DFT results

We ran HSE06+BSE on MgZnHfO$_4$ (magnesium zinc hafnium oxide) (space group Cm) and found that its reflectance at 589 nm is 9.993 % and its refractive index at 589 nm is 1.925.